According to r2SCAN, SrAu2GaAl [#129] has a real part of the dielectric function at 633 nm of -7.7 and an optical dielectric constant (imaginary part, 633 nm) of 17.